1. InGaO₃ II, In-site Hg, 1-in-8 replacement: MVS total spin moment m_s of the cell 1 μ_B, max. atomic spin moment m_s 0.175 μ_B
2. NbMoAlC (P6₃mc, no. 186), neutral Al monovacancy, supercell of 32 atoms: DFT (r2SCAN) mean density of states in a window of roughly ±0.4 eV centred on E_F 0.429 states/eV per atom
3. HgZn₃Se₄ (Pmn2₁, no. 31), Hg-site Cd, 1-in-4 replacement: DFT (PBEsol) calculated maximum gap around the Fermi energy 0.691 eV, calculated HOMO-LUMO gap 0.691 eV
4. (001) Fe₅Ni₆Ge surface (Immm, no. 71), 10.5-Å-thick slab: DFT (r2SCAN) work function 4.65 eV
5. NbRu₂Zn (Immm, no. 71): DFT (PBEsol) mean density of states in a window of roughly ±0.4 eV centred on E_F 0.807 states/eV per atom, Voigt–Reuss–Hill shear modulus 85.96 GPa, E_VRH 230.6 GPa, Poisson's ratio ν_H in the Hill approximation 0.341, v_L (polycrystal) 5.830 km s⁻¹, speed of sound (shear waves, polycrystal) 2.863 km s⁻¹
6. Mg₂LaPd (Cmcm, no. 63), Mg-site Al, 1-in-12 replacement: optPBE-vdW mean density of states in a window of roughly ±0.4 eV centred on E_F 0.589 states/eV per atom
7. (101) SrRuGa surface (P4/nmm, no. 129), 7.5-Å-thick slab: DFT (r2SCAN) (remark: doubtful) mean density of states in a window of roughly ±0.2 eV centred on E_F 0.428 states/eV per atom
8. TiSnSe4 (P-3m1), Sb substituting for Sn, 1 in 6: rVV10 substitution energy E_sub 0.64 eV
9. Ca₅GaGe₂ (I4/mcm, no. 140), Ge-site In, 1-in-8 replacement: DFT (PBEsol) substitution energy E_sub 0.94 eV
10. CuSn₂ (Fm3̄m, no. 225): hybrid DFT (HSE06) volume per atom 22.3 Å³/atom
11. Ti₄CuZn (P4/mmm, no. 123): DFT (PBEsol) mean density of states in a window of roughly ±0.2 eV centred on E_F 0.897 states/eV per atom, Voigt–Reuss–Hill shear modulus 47.37 GPa, E_VRH 126.6 GPa, elastic constant C11 193.7 GPa, elastic constant C12 65.66 GPa, elastic constant C13 123.7 GPa
12. Ni₂AgCuAl₆ (P3m1, no. 156): DFT (r2SCAN) volume per atom 14.7 Å³/atom
13. Ni2Sn3 (R-3c), (0001) surface, 10.9 Å film: DFT (LDA) mean density of states in a window of roughly ±0.2 eV centred on E_F 0.634 states/eV per atom
14. Sr₂NbN₃ (C2/c, no. 15), Nb-site Ta, 1-in-4 replacement: hybrid DFT (HSE06) unit-cell parameter a 6.019 angstrom, unit-cell edge length b 11.23 angstrom, unit-cell edge length c 12.56 angstrom, ⟨d_NN⟩ (dopant site, 4-fold coordination) 1.940 angstrom, volumetric strain based on volume per atom 0.215 %
15. Mn₆Fe₃Co₂Ge (Cmmm, no. 65): DFT (PBEsol) mean density of states in a window of roughly ±0.4 eV centred on E_F 1.033 states/eV per atom, spin polarisation in the vicinity of the Fermi level 53.00 %, max. atomic spin moment m_s 2.375 μ_B, E_mix (ref. Mn₆Co₅Ge and Mn₆Fe₅Ge, both Cmmm) 13.24 meV per atom
16. (0001) cadmium monoxide surface (P6₃/mmc, no. 194), 11.8-Å-thick slab: DFT (r2SCAN) calculated band-gap energy 0.58 eV [measured: CdO (Fm-3m): optical gap = 2.29 eV (polycrystal, direct, Burstein-shifted, electron concentration 0.9 to 1.6e20 cm-3, photocurrent quantum yield spectra)]
17. ZrI2Cl (Amm2): HISS (remark: doubtful) calculated maximum gap around the Fermi energy 1.308 eV
18. discandium carbide (P3̄m1, no. 164), Sc-site Ag, dopant: Ag, 5.56%: DFT (r2SCAN) mean density of states in a window of roughly ±0.4 eV centred on E_F 0.636 states/eV per atom
19. Ti₂RuNiGe₂ (Pmn2₁, no. 31): DFT (r2SCAN) mean density of states in a window of roughly ±0.4 eV centred on E_F 0.633 states/eV per atom
20. MgCdPt₄Ga₂ (Cmmm, no. 65): hybrid DFT (HSE06) (remark: doubtful: it includes the strain energy of another functional's geometry) E_mix (ref. MgPt₂Ga and CdPt₂Ga, both I4/mmm) 4.204 meV per atom
21. WMoSTe₂Se (Pm, no. 6): rev-vdW-DF2 volume per atom 22.9 Å³/atom
22. ScZrRuAg (P4mm), (110) surface, 4.5 Å film: DFT (PBEsol) surface energy 1.47 J/m^2
23. CaMgGa3 (I-4m2), (100) surface, 8.5 Å film: r2SCAN-L work function 3.68 eV
24. (112̄0) rubidium nickel tribromide surface (P6₃/mmc, no. 194), 7.2-Å-thick slab: HSEsol (remark: not the ground state) electron affinity χ 3.42 eV
25. platinous sulfide (P4₂/m, no. 84), Pt-site Zn (site 3 of 3), 1-in-16 replacement: GFN1-xTB (tight binding) calculated maximum gap around the Fermi energy 0.354 eV, calculated HOMO-LUMO gap 0.354 eV [measured: undoped PtS (P42/mmc): optical gap = 0.8 eV (300 K, direct)]
26. LiSr3IrO6 (R-3c): hybrid DFT (HSE06) mean density of states in a window of roughly ±0.4 eV centred on E_F 0.028 states/eV per atom, spin polarisation in the vicinity of the Fermi level -99.24 %, max. atomic spin moment m_s 1.046 μ_B
27. Na4AlGaF10 (C2/m): hybrid DFT (HSE06) E_f -3.12 eV per atom
28. (100) NbFe₄B₂ surface (Cmmm, no. 65), 6.7-Å-thick slab: DFT (PBEsol) work function 4.67 eV
29. Mn₄FeAl₅ (P4/mmm, no. 123): DFT (r2SCAN) mean density of states in a window of roughly ±0.2 eV centred on E_F 0.605 states/eV per atom, spin polarisation in the vicinity of the Fermi level -47.86 %, max. atomic spin moment m_s 2.634 μ_B
30. Cu₂Ga₄P₂Se₃S (C2, no. 5): r2SCAN+D3(BJ)-ATM electron band mass 0.12 m_0
31. Y₂Ni₃Cu (P6₃/mmc, no. 194), neutral Y monovacancy, supercell of 36 atoms: r2SCAN+rVV10 mean density of states in a window of roughly ±0.4 eV centred on E_F 0.593 states/eV per atom
32. Si₂GeSn (P3m1, no. 156): HSE03 calculated maximum gap around the Fermi energy 0.254 eV, calculated HOMO-LUMO gap 0.254 eV